DFT-r2SCAN run on (110) cubic MgPtGa surface (F-43m) finished: surface energy = 1.01 J m⁻²
DFT-r2SCAN run on monoclinic MgZn7Ge4O16 (P2/m) finished: magnetization M = 0.00 μB per atom
DFT-r2SCAN run on (001) monoclinic Zr8O2N3 surface (C2/m) finished: surface energy = 1.81 J m⁻²
DFT-HSE06 run on hexagonal InRe3N6 (P6_3/mcm) finished: theoretical min. direct gap = 1.01 eV, bandgap calculated with spin–orbit coupling (SOC) = 0.51 eV